Relaxed structures from a DFT study of the L10 TiAl(101) / 2.9 O atoms per nm² / L10 TiAl(101) junction

They can include metastable forms and reference structures, such as a clean host or a free molecule. Learned potentials proposed many of the starting structures, and made any amorphous part.

The stack (Al50O2Ti50), relaxed in r2SCAN under constraints:
102
Lattice="7.4861 0 0 -3.0761 9.2798 0 0 0 34" pbc="T T F"
Ti 4.132 0.443 6.5
Al 6.819 1.371 6.5
Ti 2.02 2.299 6.5
Al 4.707 3.227 6.5
Ti -0.093 4.155 6.5
Al 2.594 5.083 6.5
Ti 5.281 6.011 6.5
Al 0.482 6.939 6.5
Ti 3.169 7.867 6.5
Al -1.631 8.795 6.5
Al 5.763 0.169 8.812
Ti 0.964 1.097 8.812
Al 3.65 2.025 8.812
Ti 6.337 2.953 8.812
Al 1.538 3.881 8.812
Ti 4.225 4.809 8.812
Al -0.574 5.737 8.812
Ti 2.112 6.665 8.812
Al 4.799 7.593 8.812
Ti 0 8.521 8.812
Al 2.596 0.826 11.124
Ti 5.283 1.748 11.117
Al 0.485 2.683 11.123
Ti 3.174 3.609 11.114
Al 5.861 4.539 11.122
Ti 1.061 5.468 11.128
Al 3.751 6.393 11.123
Ti -1.058 7.318 11.126
Al 1.634 8.249 11.123
Ti 4.315 9.172 11.127
Ti 4.239 0.568 13.44
Al 6.913 1.489 13.45
Ti 2.127 2.429 13.448
Al 4.814 3.366 13.41
Ti 0.022 4.28 13.443
Al 2.718 5.213 13.426
Ti 5.407 6.139 13.432
Al 0.599 7.044 13.442
Ti 3.277 7.986 13.422
Al -1.524 8.904 13.453
Ti 1.088 1.238 15.677
Al 3.802 2.186 15.666
Ti 6.411 3.097 15.7
Al 1.673 4.051 15.679
Ti 0.148 8.621 15.701
Al 5.892 0.291 15.762
Ti 4.324 4.922 15.755
Al -0.459 5.872 15.78
Ti 2.257 6.773 15.761
Al 4.915 7.718 15.759
O 2.688 0.902 16.936
O 0.559 2.785 16.937
Al 4.842 3.397 18.11
Al 2.743 5.249 18.113
Ti 5.4 6.195 18.11
Al 0.63 7.096 18.091
Ti 3.334 8.046 18.116
Ti 4.323 0.591 18.171
Al 6.932 1.503 18.206
Ti 2.16 2.45 18.194
Ti 0.024 4.347 18.171
Al -1.502 8.917 18.193
Ti 1.121 1.26 20.424
Al 3.822 2.199 20.422
Ti -0.991 3.12 20.432
Al 1.696 4.064 20.418
Ti 4.381 4.982 20.45
Al -0.427 5.924 20.429
Ti 2.251 6.829 20.439
Al -2.546 7.755 20.445
Ti 0.15 8.689 20.428
Al 5.92 0.323 20.462
Al 2.765 1.006 22.749
Al 0.654 2.864 22.748
Ti 3.345 3.798 22.745
Al -1.46 4.721 22.749
Ti 1.231 5.651 22.745
Al 3.909 6.576 22.749
Ti -0.888 7.501 22.744
Ti 0.075 0.081 22.758
Ti 5.453 1.942 22.755
Al 1.798 8.431 22.75
Ti 4.4 0.739 25.06
Al -0.399 1.667 25.06
Ti 2.288 2.595 25.06
Al 4.974 3.523 25.06
Ti 0.175 4.451 25.06
Al 2.862 5.379 25.06
Ti -1.937 6.307 25.06
Al 0.75 7.235 25.06
Ti 3.436 8.163 25.06
Al -1.363 9.091 25.06
Al 6.031 0.465 27.372
Ti 1.231 1.393 27.372
Al 3.918 2.321 27.372
Ti -0.881 3.249 27.372
Al 1.806 4.177 27.372
Ti 4.493 5.105 27.372
Al -0.307 6.033 27.372
Ti 2.38 6.961 27.372
Al -2.419 7.889 27.372
Ti 0.268 8.817 27.372

The stack (Al50O2Ti50), relaxed in r2SCAN under constraints:
102
Lattice="7.4861 0 0 -3.0761 9.2798 0 0 0 34" pbc="T T F"
Ti 4.132 0.443 6.5
Al 6.819 1.371 6.5
Ti 2.02 2.299 6.5
Al 4.707 3.227 6.5
Ti -0.093 4.155 6.5
Al 2.594 5.083 6.5
Ti 5.281 6.011 6.5
Al 0.482 6.939 6.5
Ti 3.169 7.867 6.5
Al -1.631 8.795 6.5
Al 5.763 0.169 8.812
Ti 0.964 1.097 8.812
Al 3.65 2.025 8.812
Ti 6.337 2.953 8.812
Al 1.538 3.881 8.812
Ti 4.225 4.809 8.812
Al -0.574 5.737 8.812
Ti 2.112 6.665 8.812
Al 4.799 7.593 8.812
Ti 0 8.521 8.812
Al 2.592 0.821 11.125
Ti 5.306 1.767 11.123
Al 0.491 2.671 11.114
Ti 3.17 3.602 11.101
Al 5.847 4.538 11.115
Al 3.745 6.392 11.129
Ti -1.066 7.318 11.101
Al 1.631 8.255 11.135
Ti 4.304 9.154 11.129
Ti 1.06 5.476 11.158
Ti 4.221 0.601 13.444
Ti -0.033 4.217 13.391
Al 2.699 5.19 13.405
Ti 5.436 6.123 13.423
Al 0.585 7.036 13.419
Al 6.896 1.455 13.453
Ti 2.113 2.446 13.471
Al 4.761 3.342 13.451
Ti 3.263 7.947 13.479
Al -1.521 8.89 13.453
Al 5.817 0.289 15.741
Ti 1.013 1.155 15.694
Ti 6.35 3.108 15.678
Al 1.631 4.008 15.684
Ti 4.265 4.962 15.728
Al 2.194 6.712 15.716
Ti 0.196 8.533 15.721
Ti 3.732 2.131 15.764
Al -0.472 5.802 15.789
Al 4.933 7.658 15.751
O 2.634 0.819 16.912
O 0.361 2.6 17.007
Ti 3.253 7.936 17.996
Al 4.771 3.357 18.083
Al 2.671 5.171 18.086
Ti 5.41 6.129 18.109
Al 0.596 7.017 18.089
Ti 4.245 0.563 18.165
Al 6.866 1.418 18.212
Ti 2.099 2.388 18.154
Ti -0.032 4.238 18.199
Al -1.566 8.853 18.184
Al 5.86 0.233 20.441
Ti 1.081 1.209 20.432
Al 3.757 2.133 20.419
Ti 6.416 3.03 20.437
Al 1.637 3.985 20.421
Ti 4.312 4.91 20.431
Al -0.495 5.843 20.434
Ti 2.184 6.745 20.374
Al 4.863 7.689 20.418
Ti 0.076 8.607 20.421
Ti 0.011 0.011 22.742
Al 2.701 0.925 22.741
Al 0.585 2.791 22.742
Ti 3.272 3.711 22.729
Al -1.533 4.646 22.742
Ti 1.159 5.576 22.735
Al 3.836 6.502 22.728
Ti -0.96 7.425 22.739
Al 1.734 8.35 22.73
Ti 5.385 1.858 22.752
Ti 4.329 0.66 25.048
Al -0.471 1.588 25.048
Ti 2.216 2.516 25.048
Al 4.903 3.444 25.048
Ti 0.104 4.372 25.048
Al 2.791 5.3 25.048
Ti -2.009 6.227 25.048
Al 0.678 7.155 25.048
Ti 3.365 8.083 25.048
Al -1.434 9.011 25.048
Al 5.959 0.385 27.36
Ti 1.16 1.313 27.36
Al 3.847 2.241 27.36
Ti -0.953 3.169 27.36
Al 1.734 4.097 27.36
Ti 4.421 5.025 27.36
Al -0.378 5.953 27.36
Ti 2.309 6.881 27.36
Al -2.491 7.809 27.36
Ti 0.196 8.737 27.36

The stack (Al50O2Ti50), relaxed in r2SCAN under constraints:
102
Lattice="7.4861 0 0 -3.0761 9.2798 0 0 0 34" pbc="T T F"
Ti 4.132 0.443 6.5
Al 6.819 1.371 6.5
Ti 2.02 2.299 6.5
Al 4.707 3.227 6.5
Ti -0.093 4.155 6.5
Al 2.594 5.083 6.5
Ti 5.281 6.011 6.5
Al 0.482 6.939 6.5
Ti 3.169 7.867 6.5
Al -1.631 8.795 6.5
Al 5.763 0.169 8.812
Ti 0.964 1.097 8.812
Al 3.65 2.025 8.812
Ti 6.337 2.953 8.812
Al 1.538 3.881 8.812
Ti 4.225 4.809 8.812
Al -0.574 5.737 8.812
Ti 2.112 6.665 8.812
Al 4.799 7.593 8.812
Ti 0 8.521 8.812
Al 2.599 0.827 11.124
Ti 5.287 1.754 11.127
Al 0.487 2.681 11.125
Ti 3.166 3.607 11.118
Al 5.859 4.537 11.123
Ti 1.056 5.46 11.129
Al 3.747 6.394 11.127
Ti -1.056 7.317 11.117
Al 1.632 8.249 11.123
Ti 4.316 9.173 11.117
Ti 4.249 0.565 13.444
Al 6.92 1.491 13.44
Ti 2.141 2.432 13.448
Al 4.829 3.355 13.418
Ti 0.02 4.276 13.43
Ti 5.4 6.141 13.443
Al 0.584 7.051 13.429
Ti 3.273 7.996 13.442
Al -1.519 8.931 13.425
Al 2.699 5.199 13.459
Ti 1.06 1.224 15.706
Al 3.795 2.182 15.675
Ti 4.347 4.912 15.701
Ti 2.22 6.804 15.713
Al -2.552 7.749 15.662
Ti 0.088 8.635 15.697
Al 5.879 0.302 15.79
Ti 6.44 3.076 15.762
Al 1.646 4.006 15.775
Al -0.452 5.863 15.775
O 2.675 0.92 16.941
O 3.84 6.483 16.94
Al 6.967 1.54 18.106
Al 4.869 3.397 18.106
Ti 0.075 4.327 18.119
Al 0.636 7.101 18.091
Ti 4.295 0.599 18.168
Ti 2.168 2.491 18.18
Al 2.72 5.22 18.206
Ti -2.032 6.179 18.175
Ti 3.351 8.048 18.184
Al -1.495 8.934 18.219
Ti 1.115 1.263 20.438
Al 3.817 2.205 20.422
Ti 4.375 4.971 20.433
Al -0.404 5.913 20.441
Ti 2.267 6.838 20.437
Ti 0.166 8.688 20.439
Al 5.931 0.352 20.452
Ti -0.99 3.127 20.452
Al 1.686 4.049 20.464
Al -2.527 7.752 20.456
Ti 0.087 0.088 22.764
Al 2.77 1.011 22.755
Ti 5.461 1.945 22.752
Al 0.658 2.868 22.758
Ti 3.351 3.798 22.763
Al -1.456 4.725 22.756
Ti 1.23 5.651 22.755
Al 3.918 6.578 22.757
Ti -0.875 7.512 22.764
Al 1.809 8.436 22.758
Ti 4.407 0.743 25.069
Al -0.393 1.671 25.069
Ti 2.294 2.599 25.069
Al 4.981 3.527 25.069
Ti 0.182 4.455 25.069
Al 2.869 5.383 25.069
Ti -1.931 6.311 25.069
Al 0.756 7.239 25.069
Ti 3.443 8.167 25.069
Al -1.356 9.094 25.069
Al 6.037 0.468 27.381
Ti 1.238 1.396 27.381
Al 3.925 2.324 27.381
Ti -0.874 3.252 27.381
Al 1.812 4.18 27.381
Ti 4.499 5.108 27.381
Al -0.3 6.036 27.381
Ti 2.387 6.964 27.381
Al -2.412 7.892 27.381
Ti 0.274 8.82 27.381

The stack (Al50O2Ti50), relaxed in r2SCAN under constraints:
102
Lattice="7.4861 0 0 -3.0761 9.2798 0 0 0 34" pbc="T T F"
Ti 4.132 0.443 6.5
Al 6.819 1.371 6.5
Ti 2.02 2.299 6.5
Al 4.707 3.227 6.5
Ti -0.093 4.155 6.5
Al 2.594 5.083 6.5
Ti 5.281 6.011 6.5
Al 0.482 6.939 6.5
Ti 3.169 7.867 6.5
Al -1.631 8.795 6.5
Al 5.763 0.169 8.812
Ti 0.964 1.097 8.812
Al 3.65 2.025 8.812
Ti 6.337 2.953 8.812
Al 1.538 3.881 8.812
Ti 4.225 4.809 8.812
Al -0.574 5.737 8.812
Ti 2.112 6.665 8.812
Al 4.799 7.593 8.812
Ti 0 8.521 8.812
Al 2.593 0.826 11.119
Ti 5.283 1.753 11.127
Al 0.485 2.68 11.129
Ti 3.169 3.6 11.124
Al 5.86 4.53 11.129
Ti 1.055 5.453 11.126
Al 3.745 6.388 11.123
Ti -1.048 7.319 11.121
Al 1.634 8.242 11.119
Ti 4.318 9.175 11.104
Ti 4.223 0.546 13.425
Al 6.93 1.5 13.429
Ti 2.136 2.42 13.433
Al 2.689 5.183 13.442
Ti 5.39 6.119 13.442
Ti 3.282 7.989 13.432
Al -1.526 8.917 13.414
Al 4.819 3.317 13.462
Ti 0.01 4.265 13.457
Al 0.576 7.042 13.453
Al 5.877 0.349 15.642
Ti 4.312 4.904 15.716
Ti 2.24 6.812 15.717
Al -2.541 7.706 15.662
Ti 0.079 8.628 15.74
Ti 1.032 1.132 15.77
Al 3.73 2.141 15.764
Al 1.636 3.983 15.757
Al -0.43 5.828 15.764
Ti 6.471 3.06 15.856
O 1.831 8.496 16.844
O 3.881 6.481 16.921
Al 6.92 1.478 18.129
Ti 2.055 2.446 18.097
Al 4.783 3.297 18.094
Ti 2.681 5.173 18.073
Al -1.518 8.901 18.104
Ti 4.198 0.612 18.192
Al 0.034 4.212 18.15
Ti 5.445 5.972 18.21
Al 0.515 6.941 18.15
Ti 3.257 7.947 18.201
Ti 3.259 3.633 20.366
Ti 1.062 5.452 20.356
Al 3.752 6.371 20.446
Ti -1.058 7.362 20.444
Al 1.627 8.233 20.446
Al 2.581 0.852 20.455
Ti 5.268 1.694 20.503
Al 0.504 2.665 20.473
Al 5.891 4.509 20.478
Ti 4.322 9.203 20.453
Al 1.552 3.868 22.737
Al -0.564 5.729 22.747
Al 5.771 0.148 22.774
Ti 0.955 1.061 22.786
Al 3.643 2.029 22.762
Ti 6.35 2.932 22.751
Ti 4.234 4.801 22.784
Ti 2.108 6.651 22.757
Al 4.803 7.573 22.756
Ti 0.018 8.534 22.751
Ti 4.138 0.429 25.071
Al 6.825 1.357 25.071
Ti 2.025 2.284 25.071
Al 4.712 3.212 25.071
Ti -0.087 4.14 25.071
Al 2.6 5.068 25.071
Ti 5.287 5.996 25.071
Al 0.487 6.924 25.071
Ti 3.174 7.852 25.071
Al -1.625 8.78 25.071
Al 2.507 0.703 27.383
Ti 5.194 1.631 27.383
Al 0.395 2.559 27.383
Ti 3.082 3.487 27.383
Al 5.768 4.415 27.383
Ti 0.969 5.343 27.383
Al 3.656 6.271 27.383
Ti -1.143 7.199 27.383
Al 1.544 8.127 27.383
Ti 4.23 9.055 27.383

The stack (Al50O2Ti50), relaxed in r2SCAN under constraints:
102
Lattice="7.4861 0 0 -3.0761 9.2798 0 0 0 34" pbc="T T F"
Ti 4.132 0.443 6.5
Al 6.819 1.371 6.5
Ti 2.02 2.299 6.5
Al 4.707 3.227 6.5
Ti -0.093 4.155 6.5
Al 2.594 5.083 6.5
Ti 5.281 6.011 6.5
Al 0.482 6.939 6.5
Ti 3.169 7.867 6.5
Al -1.631 8.795 6.5
Al 5.763 0.169 8.812
Ti 0.964 1.097 8.812
Al 3.65 2.025 8.812
Ti 6.337 2.953 8.812
Al 1.538 3.881 8.812
Ti 4.225 4.809 8.812
Al -0.574 5.737 8.812
Ti 2.112 6.665 8.812
Al 4.799 7.593 8.812
Ti 0 8.521 8.812
Al 2.593 0.82 11.113
Ti 5.277 1.761 11.094
Al 0.471 2.682 11.112
Ti 3.159 3.606 11.122
Al 5.854 4.536 11.124
Al 3.755 6.385 11.136
Ti -1.033 7.329 11.15
Al 1.64 8.247 11.099
Ti 4.328 9.178 11.102
Ti 1.081 5.479 11.163
Ti 4.218 0.584 13.414
Al 6.875 1.448 13.396
Ti 2.095 2.407 13.411
Al 4.776 3.33 13.423
Ti 0.01 4.279 13.448
Al 0.513 6.972 13.414
Ti 3.305 7.958 13.433
Al -1.563 8.876 13.418
Al 2.694 5.151 13.476
Ti 5.391 6.099 13.477
O 1.56 8.158 14.555
Ti 0.961 1.12 15.65
Al 3.644 2.064 15.745
Ti 6.363 2.982 15.66
Ti 5.75 0.178 15.783
Al 1.563 3.9 15.763
Ti 4.283 4.818 15.834
Al -0.56 5.741 15.805
Al 4.827 7.595 15.8
Ti 2.123 6.678 15.919
Ti -0.009 8.596 15.851
O 6.849 1.418 16.947
Al 2.579 0.794 18.121
Ti 5.188 1.837 18.131
Ti 0.485 2.673 18.051
Al 3.12 3.647 18.098
Al 5.855 4.534 18.12
Al 1.059 5.416 18.15
Ti -0.989 7.234 18.147
Al 1.634 8.247 18.147
Ti 4.324 9.078 18.141
Al 3.775 6.378 18.167
Ti 2.123 2.361 20.331
Ti -0.07 4.228 20.344
Ti 4.224 0.461 20.44
Al 6.92 1.472 20.413
Al 4.78 3.321 20.447
Al -1.533 8.883 20.424
Al 2.692 5.179 20.486
Ti 5.361 6.138 20.493
Al 0.588 7.005 20.456
Ti 3.291 7.95 20.505
Ti 1.052 1.169 22.732
Al 3.735 2.106 22.734
Al 1.626 3.959 22.717
Al -0.473 5.804 22.746
Al 5.851 0.265 22.753
Ti 6.43 3.033 22.755
Ti 4.319 4.889 22.766
Ti 2.211 6.762 22.774
Al 4.896 7.675 22.772
Ti 0.083 8.592 22.758
Al 2.683 0.899 25.059
Ti 5.37 1.827 25.059
Al 0.571 2.755 25.059
Ti 3.257 3.683 25.059
Al 5.944 4.611 25.059
Ti 1.145 5.539 25.059
Al 3.832 6.467 25.059
Ti -0.967 7.395 25.059
Al 1.719 8.323 25.059
Ti 4.406 9.251 25.059
Ti 4.314 0.625 27.371
Al -0.486 1.553 27.371
Ti 2.201 2.481 27.371
Al 4.888 3.409 27.371
Ti 0.089 4.337 27.371
Al 2.776 5.265 27.371
Ti -2.024 6.193 27.371
Al 0.663 7.121 27.371
Ti 3.35 8.049 27.371
Al -1.449 8.977 27.371

The stack (Al50O2Ti50), relaxed in r2SCAN under constraints:
102
Lattice="7.4861 0 0 -3.0761 9.2798 0 0 0 34" pbc="T T F"
Ti 4.132 0.443 6.5
Al 6.819 1.371 6.5
Ti 2.02 2.299 6.5
Al 4.707 3.227 6.5
Ti -0.093 4.155 6.5
Al 2.594 5.083 6.5
Ti 5.281 6.011 6.5
Al 0.482 6.939 6.5
Ti 3.169 7.867 6.5
Al -1.631 8.795 6.5
Al 5.763 0.169 8.812
Ti 0.964 1.097 8.812
Al 3.65 2.025 8.812
Ti 6.337 2.953 8.812
Al 1.538 3.881 8.812
Ti 4.225 4.809 8.812
Al -0.574 5.737 8.812
Ti 2.112 6.665 8.812
Al 4.799 7.593 8.812
Ti 0 8.521 8.812
Al 2.594 0.823 11.133
Ti 5.281 1.748 11.112
Al 0.481 2.677 11.122
Ti 3.163 3.607 11.113
Al 5.854 4.535 11.119
Ti 1.051 5.462 11.124
Al 3.743 6.389 11.126
Ti -1.059 7.314 11.121
Al 1.632 8.246 11.136
Ti 4.319 9.165 11.116
Al 6.922 1.475 13.402
Al 4.801 3.338 13.397
Ti 0.004 4.281 13.434
Al 2.687 5.201 13.43
Ti 5.391 6.129 13.441
Al 0.583 7.053 13.442
Al -1.525 8.908 13.44
Ti 4.254 0.575 13.468
Ti 2.129 2.446 13.457
Ti 3.292 7.977 13.463
Al 5.761 0.129 15.684
Al 3.628 2.015 15.673
Ti 6.437 3.067 15.705
Ti 4.291 4.93 15.716
Ti 1.079 1.199 15.751
Al 1.567 3.968 15.776
Al -0.508 5.818 15.787
Ti 2.199 6.755 15.785
Al 4.893 7.647 15.774
Ti 0.089 8.608 15.788
O 6.73 1.304 16.762
O 4.646 3.142 16.759
Al 2.621 0.861 18.117
Ti 3.216 3.695 18.143
Ti 1.138 5.556 18.109
Al 3.805 6.448 18.093
Ti -0.984 7.396 18.113
Al 1.659 8.292 18.129
Ti 4.365 9.21 18.135
Ti 5.33 1.813 18.169
Al 0.609 2.826 18.209
Al -1.496 4.681 18.204
Al 5.794 0.209 20.404
Ti 0.978 1.145 20.425
Al 3.67 2.075 20.402
Ti 6.366 2.998 20.417
Al 1.587 3.948 20.44
Ti 4.281 4.854 20.414
Al -0.508 5.8 20.431
Ti 2.174 6.716 20.441
Al 4.845 7.632 20.414
Ti 0.03 8.568 20.456
Ti 4.154 0.479 22.733
Al 6.842 1.409 22.737
Ti 2.041 2.325 22.737
Al 4.732 3.265 22.735
Ti -0.065 4.186 22.737
Al 2.628 5.118 22.741
Ti 5.311 6.051 22.728
Al 0.514 6.975 22.745
Ti 3.193 7.906 22.733
Al -1.608 8.832 22.739
Al 2.523 0.748 25.046
Ti 5.21 1.676 25.046
Al 0.41 2.604 25.046
Ti 3.097 3.532 25.046
Al 5.784 4.46 25.046
Ti 0.985 5.388 25.046
Al 3.672 6.316 25.046
Ti -1.128 7.244 25.046
Al 1.559 8.172 25.046
Ti 4.246 9.1 25.046
Al 5.691 0.095 27.358
Ti 0.892 1.023 27.358
Al 3.579 1.951 27.358
Ti 6.266 2.879 27.358
Al 1.467 3.807 27.358
Ti 4.153 4.735 27.358
Al -0.646 5.663 27.358
Ti 2.041 6.59 27.358
Al 4.728 7.518 27.358
Ti -0.072 8.446 27.358

The stack (Al50O2Ti50), relaxed in r2SCAN under constraints:
102
Lattice="7.4861 0 0 -3.0761 9.2798 0 0 0 34" pbc="T T F"
Ti 4.132 0.443 6.5
Al 6.819 1.371 6.5
Ti 2.02 2.299 6.5
Al 4.707 3.227 6.5
Ti -0.093 4.155 6.5
Al 2.594 5.083 6.5
Ti 5.281 6.011 6.5
Al 0.482 6.939 6.5
Ti 3.169 7.867 6.5
Al -1.631 8.795 6.5
Al 5.763 0.169 8.812
Ti 0.964 1.097 8.812
Al 3.65 2.025 8.812
Ti 6.337 2.953 8.812
Al 1.538 3.881 8.812
Ti 4.225 4.809 8.812
Al -0.574 5.737 8.812
Ti 2.112 6.665 8.812
Al 4.799 7.593 8.812
Ti 0 8.521 8.812
Al 2.588 0.819 11.124
Ti 5.297 1.765 11.119
Al 0.484 2.67 11.111
Ti 3.164 3.595 11.096
Al 5.846 4.54 11.11
Al 3.741 6.391 11.132
Ti -1.065 7.321 11.105
Al 1.633 8.248 11.132
Ti 4.302 9.157 11.136
Ti 1.058 5.469 11.154
Ti 4.221 0.586 13.43
Al 6.892 1.454 13.45
Ti 2.087 2.436 13.45
Al 4.777 3.365 13.414
Ti -0.04 4.216 13.391
Al 2.693 5.189 13.41
Ti 5.426 6.124 13.426
Al 0.577 7.035 13.421
Ti 3.259 7.95 13.493
Al -1.527 8.885 13.457
Al 5.856 0.303 15.748
Ti 1.052 1.178 15.702
Al 3.762 2.178 15.66
Ti 6.384 3.105 15.709
Al 1.598 4.018 15.688
Ti 4.226 4.991 15.743
Al 2.174 6.729 15.722
Ti 0.209 8.581 15.705
Al -0.515 5.821 15.778
Al -2.539 7.685 15.762
O 2.774 0.954 16.847
O 0.502 2.729 16.937
Ti 3.215 7.941 18.016
Ti 6.859 1.459 18.087
Al 4.793 3.353 18.099
Al 2.672 5.186 18.099
Ti 5.377 6.104 18.117
Al 0.554 7.024 18.075
Ti 4.249 0.54 18.211
Ti 2.104 2.399 18.167
Ti -0.025 4.287 18.192
Al -1.629 8.844 18.192
Al 5.852 0.236 20.403
Ti 1.019 1.175 20.402
Al 3.718 2.113 20.419
Ti 6.385 2.991 20.408
Al 1.602 3.962 20.432
Al -0.527 5.823 20.441
Ti 2.143 6.727 20.379
Al 4.826 7.666 20.421
Ti 0.033 8.581 20.415
Ti 4.28 4.894 20.454
Al 2.652 0.899 22.736
Ti 5.337 1.832 22.747
Al 0.542 2.762 22.737
Ti 3.233 3.691 22.739
Al 5.92 4.61 22.741
Ti 1.126 5.554 22.744
Al 3.793 6.476 22.734
Ti -1.004 7.388 22.731
Al 1.693 8.329 22.723
Ti 4.375 9.256 22.738
Ti 4.28 0.625 25.046
Al 6.967 1.553 25.046
Ti 2.168 2.481 25.046
Al 4.855 3.409 25.046
Ti 0.055 4.337 25.046
Al 2.742 5.265 25.046
Ti 5.429 6.193 25.046
Al 0.63 7.121 25.046
Ti 3.317 8.049 25.046
Al -1.483 8.977 25.046
Al 5.911 0.351 27.358
Ti 1.112 1.279 27.358
Al 3.798 2.207 27.358
Ti -1.001 3.135 27.358
Al 1.686 4.063 27.358
Ti 4.373 4.991 27.358
Al -0.426 5.919 27.358
Ti 2.26 6.847 27.358
Al -2.539 7.775 27.358
Ti 0.148 8.703 27.358

The stack (Al50O2Ti50), relaxed in r2SCAN under constraints:
102
Lattice="7.4861 0 0 -3.0761 9.2798 0 0 0 34" pbc="T T F"
Ti 4.132 0.443 6.5
Al 6.819 1.371 6.5
Ti 2.02 2.299 6.5
Al 4.707 3.227 6.5
Ti -0.093 4.155 6.5
Al 2.594 5.083 6.5
Ti 5.281 6.011 6.5
Al 0.482 6.939 6.5
Ti 3.169 7.867 6.5
Al -1.631 8.795 6.5
Al 5.763 0.169 8.812
Ti 0.964 1.097 8.812
Al 3.65 2.025 8.812
Ti 6.337 2.953 8.812
Al 1.538 3.881 8.812
Ti 4.225 4.809 8.812
Al -0.574 5.737 8.812
Ti 2.112 6.665 8.812
Al 4.799 7.593 8.812
Ti 0 8.521 8.812
Al 2.589 0.832 11.124
Ti 5.281 1.744 11.123
Al 0.486 2.685 11.135
Ti 3.179 3.607 11.133
Al 5.869 4.534 11.127
Ti 1.068 5.475 11.134
Al 3.751 6.389 11.111
Ti -1.056 7.333 11.124
Al 1.626 8.252 11.111
Ti 4.311 9.177 11.116
Ti 4.208 0.55 13.415
Al 4.834 3.345 13.438
Al 2.713 5.197 13.431
Ti 5.384 6.117 13.42
Al 0.574 7.059 13.429
Ti 3.234 7.954 13.386
Al 6.92 1.494 13.46
Ti 2.14 2.427 13.456
Ti 0.039 4.286 13.464
Al -1.544 8.914 13.452
Al 5.834 0.233 15.693
Ti 1.09 1.227 15.73
Ti 4.351 4.95 15.732
Ti 2.2 6.77 15.715
Al 4.838 7.684 15.681
Ti 0.109 8.629 15.727
Al 3.846 2.201 15.771
Ti -1.008 3.117 15.757
Al 1.71 4.053 15.773
Al -0.466 5.899 15.777
O 1.928 0.09 17.224
O -0.141 1.898 17.228
Ti 0.064 0.048 18.099
Ti 5.451 1.923 18.083
Ti 3.344 3.818 18.074
Al -1.48 4.761 18.117
Ti 1.198 5.671 18.073
Al 3.907 6.588 18.071
Ti -0.901 7.489 18.103
Al 1.846 8.441 18.103
Al 2.915 1.17 18.292
Al 0.783 3.047 18.283
Al 4.96 3.51 20.429
Al 2.831 5.374 20.424
Ti -1.982 6.299 20.424
Al 0.726 7.235 20.434
Ti 3.429 8.136 20.43
Ti 4.406 0.697 20.453
Al -0.395 1.668 20.491
Ti 2.268 2.584 20.48
Ti 0.121 4.46 20.451
Al -1.365 9.097 20.494
Ti 4.468 5.097 22.748
Al 6.028 0.456 22.768
Ti 1.221 1.391 22.797
Al 3.911 2.313 22.767
Ti -0.904 3.248 22.774
Al 1.782 4.18 22.764
Al -0.332 6.038 22.761
Ti 2.365 6.958 22.75
Al -2.432 7.884 22.762
Ti 0.265 8.814 22.782
Ti 0.16 0.187 25.078
Al 2.847 1.115 25.078
Ti 5.533 2.043 25.078
Al 0.734 2.971 25.078
Ti 3.421 3.899 25.078
Al -1.378 4.827 25.078
Ti 1.309 5.755 25.078
Al 3.995 6.683 25.078
Ti -0.804 7.611 25.078
Al 1.883 8.539 25.078
Ti 4.477 0.841 27.39
Al -0.322 1.769 27.39
Ti 2.365 2.697 27.39
Al 5.052 3.625 27.39
Ti 0.252 4.553 27.39
Al 2.939 5.481 27.39
Ti -1.86 6.409 27.39
Al 0.827 7.337 27.39
Ti 3.514 8.265 27.39
Al -1.286 9.193 27.39
